DFT results

* orthorhombic rubidium metatitanate (Cmce): r2SCAN meta-GGA computed minimum direct energy gap 4.48 eV
* 1T-PtSe2 (P-3m1): r2SCAN+D3 energy per unit area required to peel a layer from the bulk 26.6 meV Å⁻²
* rhombohedral yttrium oxide fluoride, (0001) facet: r2SCAN meta-GGA ionization energy 6.7 eV
* trigonal AlInCu2O4 (P-3m1): r2SCAN meta-GGA modulus of rigidity (G) 52 GPa, elastic modulus (E) 141 GPa